{"formula": "amorphous SiO_x network with stoichiometry x = 1.75 (represented by Si40O70)", "case": "one HF molecule, at one cell's bottleneck, in a ring of 8 Si and 7 O atoms, centred 2.09 Å from the nearest atom of the undisturbed glass, closest contact H to O 1.57 Å", "xc": "rev-vdW-DF2 on r2SCAN+rVV10 geometries", "remark": "not checked against measurements; the glass is a bond-switching model; one of the path's saddles is unconfirmed, so the barrier may be too low", "energy barrier for permeation from the gas phase to the highest saddle point on the most favourable path through the glass [eV]": 0.28, "diffusion barrier (highest point on the lowest-barrier path through the glass, relative to the lowest-energy site) [eV]": 0.73}